{"formula": "InGaScAlO6", "sg": "Cm, no. 8", "case": "(001) plane strained biaxially by +2.4%, remaining dimensions unchanged", "xc": "DFT-r2SCAN", "computed minimum vertical band gap [eV]": 3.213}
{"formula": "SbNbC2", "case": "freestanding sheet", "xc": "DFT-PBEsol", "remark": "doubtful", "electron affinity χ [eV]": 5.12}
{"formula": "InAlPAs", "sg": "P3m1, no. 156", "xc": "RPBE", "E_f [eV per atom]": -0.34}
{"formula": "HfSSe", "sg": "P3m1, no. 156", "xc": "PBE+D3(BJ)", "remark": "doubtful", "V/N [A^3/atom]": 23.0}
{"formula": "GeSi2O6", "sg": "C2, no. 5", "case": "uniaxial [100] strain of -3%", "xc": "PET-MAD-S 1.6 (machine-learned potential)", "V/N [A^3/atom]": 12.8}
{"formula": "willemite-II trisilicon tetranitride", "xc": "DFT-r2SCAN", "static εr": 8.9, "measured": "Si3N4 (amorphous): static permittivity = 7.2 (298 K)"}
{"formula": "La3Ti2FeO9", "sg": "P4/mmm, no. 123", "case": "under 16 GPa pressure", "xc": "DFT (LDA)", "DOS near EF (about ±0.4 eV) [states/eV per atom]": 0.358}
{"formula": "HfSnO4", "sg": "P-4m2, no. 115", "xc": "BLYP", "reciprocal of the direction-averaged inverse hole effective mass [mₑ]": 1.775}
{"formula": "MgZnO2", "sg": "P3m1", "xc": "DFT-PBEsol", "frequency of the lowest Γ-point optical mode (negative values denote imaginary frequencies) [cm⁻¹]": 131.0, "ε∞ (isotropic average)": 3.804, "mean long-wavelength refractive index": 1.950}
{"formula": "CuGaCl4", "sg": "Cmmm, no. 65", "case": "under 2 GPa pressure", "xc": "DFT-PBEsol", "cell parameter a [angstrom]": 7.787, "b-axis length [angstrom]": 8.459, "c lattice constant [angstrom]": 3.519, "D_calc [g cm⁻³]": 3.941, "mean NN distance [angstrom]": 2.359, "minimum first-shell distance around Cu [angstrom]": 2.356}
{"formula": "Pb5C3Ge2", "sg": "R3m", "case": "at 2 GPa", "xc": "DFT-r2SCAN", "DOS near EF (about ±0.2 eV) [states/eV per atom]": 0.277}
{"formula": "palladium monosilicide", "sg": "F-43m, no. 216", "xc": "DFT-r2SCAN", "computed VBM–CBM gap [eV]": 0.00, "measured": "PdSi (B31, Pnma): band gap = 0 eV (a metal, no gap)"}
{"formula": "MoReSe3S", "case": "freestanding sheet", "xc": "MS2", "electron work function [eV]": 4.35}
{"formula": "MgSiBi2", "sg": "P3m1, no. 156", "xc": "r2SCAN+rVV10", "DOS near EF (about ±0.2 eV) [states/eV per atom]": 0.404, "average vF [10⁵ m/s]": 3.454}
{"formula": "Zr3S", "sg": "R-3c, no. 167", "xc": "DFT-r2SCAN", "E_f [eV per atom]": -0.86}
{"formula": "Heusler MgPd2In", "xc": "DFT-PBE", "frequency of the lowest Γ-point optical mode (negative values denote imaginary frequencies) [cm⁻¹]": 100.7}
{"formula": "WMoP3Bi", "sg": "Cm, no. 8", "xc": "DFT-PBEsol", "E_f [eV per atom]": -0.17}
{"formula": "rutile HfO2", "sg": "P42/mnm", "xc": "DFT-PBEsol", "remark": "doubtful; without LO-TO splitting", "highest-frequency Γ mode without LO–TO splitting [cm⁻¹]": 787, "measured": "HfO2 (monoclinic, P21/c): highest zone-centre phonon = 774 cm⁻¹ (highest Raman-active mode, Raman spectroscopy)"}
{"formula": "ScInGa2O6", "sg": "R3, no. 146", "xc": "DFT-r2SCAN", "computed VBM–CBM gap [eV]": 3.46}
{"formula": "fluorite-type CoSi2", "sg": "Fm-3m", "case": "-0.8% biaxial strain in the (001) plane", "xc": "DFT-r2SCAN", "frequency of the lowest Γ-point optical mode (negative values denote imaginary frequencies) [cm⁻¹]": 331.3}
{"formula": "LiTl3Ga3Bi", "sg": "P4mm, no. 99", "case": "+3.6% shear, axes [110] and [001]", "xc": "DFT-PBEsol", "computed VBM–CBM gap [eV]": 0.00}
{"formula": "Cd2SiGeO6", "sg": "R3, no. 146", "xc": "PET-MAD-S 1.6 (machine-learned potential)", "incompressibility [GPa]": 186}
{"formula": "zincblende indium monophosphide", "sg": "F-43m, no. 216", "case": "uniaxial [110] strain of -0.75%", "xc": "optB88-vdW", "computed minimum vertical band gap [eV]": 0.246, "measured": "unstrained InP (zincblende, F-43m): band gap = 1.42 eV (0 K)"}
{"formula": "face-centered cubic palladium", "xc": "DFT-r2SCAN", "elastic modulus C44 [GPa]": 63.23, "measured": "C44 = 71.2 GPa (single crystal)"}
{"formula": "anti-CdCl2-type dicesium oxide", "xc": "WC", "electron effective mass m* [mₑ]": 0.36}
{"formula": "Sr2ScTaO6", "sg": "Amm2, no. 38", "case": "+3.6% shear, axes [001] and [100]", "xc": "vdW-DF", "remark": "doubtful: the cell may not be fully relaxed", "electron effective mass m* [mₑ]": 0.46}
{"formula": "Ba2LaRuO6", "sg": "P-1, no. 2", "case": "under 5 GPa pressure", "xc": "MACE-MPA-0 (machine-learned potential)", "enthalpy difference with respect to the R-3 structure [meV/atom]": -0.100}
{"formula": "MnS", "sg": "I-4m2", "case": "+2% biaxial strain in the (001) plane", "xc": "r2SCAN+rVV10", "net spin moment [μB/atom]": 0.00}
{"formula": "YGa3B3", "sg": "R3m, no. 160", "xc": "DFT-PBEsol", "E_f [eV per atom]": 0.19}
{"formula": "ScVCl8", "sg": "P2, no. 3", "case": "lattice fixed to that of ScNbCl8", "xc": "DFT-PBE", "electron effective mass m* [mₑ]": 3.02}
{"formula": "Al2B2N3Sb", "sg": "P3m1, no. 156", "case": "under 15 GPa pressure", "xc": "DFT-PBEsol", "cell parameter a [angstrom]": 3.020, "c lattice constant [angstrom]": 10.37, "D_calc [g cm⁻³]": 4.854, "mean NN distance [angstrom]": 1.702, "minimum first-shell distance around Al [angstrom]": 1.843, "d_max from Al to its first coordination shell [angstrom]": 1.858}
{"formula": "CrMoC", "sg": "I-4m2, no. 119", "xc": "DFT-PBE", "V/N [A^3/atom]": 11.3}